{"compound": "In2 Sb1 Te2", "space_group": "P-3m1", "method": "r2SCAN+rVV10", "ρ [g/cm^3]": 5.77, "E_hull (compound itself excluded from the hull) [meV per atom]": 3, "cohesive energy per atom [eV atom⁻¹]": 2.97, "N(E_F) [per eV per atom]": 0.02}
{"compound": "Cr3 Mn1 Sn1 V1", "space_group": "P3m1", "method": "DFT (r2SCAN)", "mean atomic volume [Å³ per atom]": 15.4}
{"compound": "Ga1 Li1 Mn2", "space_group": "Fm-3m", "method": "DFT (r2SCAN)", "maximum on-site magnetic moment [μ_B]": 3.96, "magnetization [T]": 0.00, "modulus of the electron spin polarization P(E_F) [%]": 0.00, "energy of the lowest non-ferromagnetic order relative to the ferromagnetic state [meV per magnetic atom]": -169.4}
{"compound": "O8 V5", "space_group": "Cc", "method": "r2SCAN+U", "E(lowest non-altermagnetic order) − E(lowest altermagnetic order) [meV per magnetic atom]": -6.9}
{"compound": "hafnium nitride", "space_group": "R-3m", "method": "DFT (r2SCAN)", "magnetization M [Bohr magnetons per atom]": 0.00}
{"compound": "Ag1 Bi2 Rb1 Sn1", "space_group": "I4mm", "method": "DFT (r2SCAN)", "heat of formation [eV atom⁻¹]": -0.19}
{"compound": "O15 Sr4 Tc5", "space_group": "P4/m", "system": "double counting: following, bands: r2scan, kelvin: 600", "method": "r2SCAN+DMFT at 600 K, paramagnetic", "DMFT spectral gap in the paramagnetic state [eV]": 0.0, "DMFT local moment m_loc on long timescales [μ_B]": 1.88, "instantaneous local moment (DFT+DMFT) [μ_B]": 2.38}
{"compound": "Fe1 Ga4 Na1 O8", "space_group": "P2/m", "method": "r2SCAN+U", "maximum on-site magnetic moment [μ_B]": 3.91, "magnetization [T]": 0.00, "energy of the lowest non-ferromagnetic order relative to the ferromagnetic state [meV per magnetic atom]": -146}